Calculated properties

With rev-vdW-DF2, we obtain for SiH3SiH2(ads) on Si-precovered Ru(0001) with an Si areal density of 11.8 × 10^14 cm⁻² (1.02 nm² cell) (remark: this method missed its lab check on clean surfaces; the surface itself rearranges; the layer rearranges into a lower form than its reference; an adsorbate has partly split; an adsorbed state may be short-lived) a change in adsorption energy relative to the clean surface (positive = weaker binding) of 3.48 eV.